Computed values

HSE06 ΔSCF on r2SCAN+rVV10 geometries predicts that a surface N atom (bonded to 2 Si, and to Zr of the adsorbate; 0.3 Å below the adsorbate-free surface's top heavy atom; one of 3 alike) beside intact adsorbed ZrCp(NMe2)3 on pristine (0001) facet of β-phase Si₃N₄ (surface coverage 0.67 nm⁻²) (remark: its lab check passed, but had no case like this; the surface is metastable, as it has a lower form; partly dissociated, with a bond stretched by over 18%) has a N 1s binding energy (referenced to the vacuum level of the adsorbate-free surface, calibrated to one measured line) of 402.01 eV and a binding energy offset of the nitrogen 1s photoemission peak from the substrate's own peak of -0.65 eV.